Task: estimate the r2SCAN+rVV10 result for bis(ethylbenzene)molybdenum adsorbed on amorphous SiO2 with 4.1 OH per nm² (1.45 nm² cell) (remark: one patch of a glass that a learned potential made; the slab has a lower form).
Answer: change in the cell's dipole moment on adsorption (positive if its positive end points outward) 0.24 e Å, zero-point correction to the adsorption energy 0.07 eV and harmonic entropy of adsorption (250 °C, 1 bar) -202 J/(mol K)